Computed values

compound; case; functional; remark; result
N vacancy in the near-interface region of a SiO2/Si3N4 heterostructure; 1.8 Å into the amorphous Si3N4 from interface 1, at a site bonded to 3 Si; TASK; "one site in one model; the defect moves or rebonds away from this site; the same calculation in HSE06 missed its lab check"; ε(+1/-1) − E_VBM, a-Si3N4 1.89 eV
an N vacancy near the interface of Si3N4 on the polar faces of Al0.25Ga0.75N; 1.8 Å into the amorphous Si3N4 from interface 2, the N face, (000-1), of Al0.25Ga0.75N against Si3N4, at a site bonded to 3 Si; HSE06; "one site in one model; this method missed its lab check"; "ε(+2/+1) − E_VBM, a-Si3N4 1.35 eV; thermodynamic transition level (+2/+1), energy below the conduction band minimum of amorphous Si3N4 3.09 eV; thermodynamic charge-state transition energy (+1/-1) from the valence band top of Al0.25Ga0.75N 2.51 eV; (+1/-1) charge transition level below the CBM of Al0.25Ga0.75N 1.21 eV; ε(+1/-1) − E_VBM, a-Si3N4 1.95 eV; thermodynamic transition level (+1/-1), energy below the conduction band minimum of amorphous Si3N4 2.49 eV"
N vacancy close to the Si3N4/GaN interface for the two polar orientations of GaN; 1.4 Å into the GaN from interface 1, the Ga face, (0001), of GaN against Si3N4, at a site bonded to 4 Ga; HSE06; "one site in one model; this method missed its lab check"; "ε(+1/0) − E_VBM, a-Si3N4 2.48 eV; thermodynamic transition level (+1/0), energy below the conduction band minimum of amorphous Si3N4 1.96 eV; thermodynamic charge-state transition energy (0/-1) from the valence band top of GaN 3.20 eV; (0/-1) charge transition level below the CBM of GaN 0.01 eV; ε(0/-1) − E_VBM, a-Si3N4 2.66 eV; thermodynamic transition level (0/-1), energy below the conduction band minimum of amorphous Si3N4 1.78 eV"